Simulation summary

Task: estimate the DFT (PBEsol) result for a sheet of BiSb3Se2TeS3.
Answer: alloy formation energy referenced to the corresponding BiSb<sub>3</sub>Se<sub>2</sub>Te<sub>4</sub> and BiSb<sub>3</sub>Se<sub>2</sub>S<sub>4</sub> sheets 4.003 meV/atom